At the r2SCAN level, La2PdRh4Sb3 in P-4m2, No. 115 shows a shear modulus of 30.1 GPa, a Young's modulus of 83.8 GPa, a Poisson ratio of 0.39, a density of 9.20 g/cm³, a hydrostatic bulk modulus of 126 GPa and a universal anisotropy index of 0.92. According to r2SCAN, AgAu2Mg in I4/mmm, No. 139 has a shear modulus of 29.2 GPa, a Young's modulus of 80.6 GPa, a Poisson ratio of 0.38, a density of 12.6 g/cm³, a hydrostatic bulk modulus of 111 GPa and a universal anisotropy index of 1.8. At the r2SCAN level, AgSiF6 in P-1 shows a shear modulus of 19.3 GPa, a Young's modulus of 48.7 GPa, a Poisson ratio of 0.26, a density of 4.30 g/cm³, a hydrostatic bulk modulus of 31.7 GPa and a universal anisotropy index of 5.8. At the r2SCAN+rVV10 level, C3H7O8Yb in P-1, No. 2 shows a shear modulus of 12.2 GPa, a Young's modulus of 32.1 GPa, a Poisson ratio of 0.32, a density of 3.15 g/cm³, a hydrostatic bulk modulus of 20.5 GPa and a universal anisotropy index of 6.9. At the r2SCAN level, orthorhombic BaH4O8P2 shows a shear modulus of 17.9 GPa, a Young's modulus of 46.5 GPa, a Poisson ratio of 0.30, a density of 3.20 g/cm³, a hydrostatic bulk modulus of 33.7 GPa and a universal anisotropy index of 0.88. As measured, it has a density of 3.21 g/cm³ (orthorhombic, single crystal). According to r2SCAN, Co2Ga5Sr in Immm, No. 71 has a shear modulus of 42.9 GPa, a Young's modulus of 105 GPa, a Poisson ratio of 0.23, a density of 6.63 g/cm³, a hydrostatic bulk modulus of 62.2 GPa and a universal anisotropy index of 0.44. At the r2SCAN+rVV10 level, LaPSSr in R3m, No. 160 shows a shear modulus of 39.7 GPa, a Young's modulus of 98.2 GPa, a Poisson ratio of 0.24, a density of 4.33 g/cm³, a hydrostatic bulk modulus of 62.1 GPa and a universal anisotropy index of 0.43. According to r2SCAN+U, Ca2YMoO6 in P21/c has a shear modulus of 73.5 GPa, a Young's modulus of 189 GPa, a Poisson ratio of 0.29, a density of 4.63 g/cm³, a hydrostatic bulk modulus of 149 GPa and a universal anisotropy index of 0.17.